Simulation summary

| Crystal | Space group | Method | Bulk elastic modulus [GPa] |
|---|---|---|---|
| HfTi2V2N5 | I4/mmm | MACE-MPA-0 (machine-learned potential) | 253 |